We ran PBEsol on WMoO6 (P4mm) (+2% biaxial strain in the (001) plane, other dimensions held) and found that its mean distance to the nearest neighbour is 1.836 Å, its shortest distance from O to its first shell of neighbours is 1.721 Å and its longest distance from O to its first shell of neighbours is 1.930 Å.